DFT results

formula	space group	functional	calculated band gap [eV]	experiment
NbSbO5	Cc, monoclinic	HSE	4.18	-
BaSr3Be4F16	P-4	HSE	9.95	-
Zr3Ni6Al2	R-3m, rhombohedral	r²SCAN	0.00	-
CaBeO2	P3_121, trigonal	HSE	6.88	-
HfAs2O5	Pbcn, orthorhombic	r²SCAN	3.27	-
LuMg2SbO6	R-3, rhombohedral	HSE	5.40	-
quartz (silicon dioxide)	P3_121, trigonal	HSE	7.78	band gap 9.0 eV (quartz, approximate)
K2ZrO2(O2)	P-1, triclinic	HSE	5.34	-
Ra2PO2N2H	P2_12_12_1, orthorhombic	HSE	4.42	-
Li4MgO3	R-3m, rhombohedral	HSE	6.86	-
Zr3O	P321	GGA-PBEsol	0.00	-
Ca2SnO4 (dicalcium stannate)	Pnma, orthorhombic	r²SCAN	3.06	Ca2SnO4 (Pbam): band gap 5.05 eV